First-principles data

With DFT-r2SCAN, we obtain for Pca2₁ ZrO2 (epitaxially strained to the (111) plane of the polar phase at +2% biaxial strain, in its own lowest-energy orientation) (remark: not checked against measurements) a shortest edge of the pseudocubic cell of 5.112 Å, a middle edge of the pseudocubic cell of 5.128 Å and a longest edge of the pseudocubic cell of 5.337 Å.

With DFT-HSE06, we obtain for tetragonal (P42/nmc) ZrO2:Yb with Yb at a cation-site fraction of 12.5% and compensating V_O at an O-site fraction of 3.12% (cell and ions relaxed to zero stress, single Zr28Yb4O62 SQS cell) (remark: not checked against measurements) a shortest edge of the pseudocubic cell of 5.109 Å, a middle edge of the pseudocubic cell of 5.114 Å and a longest edge of the pseudocubic cell of 5.153 Å.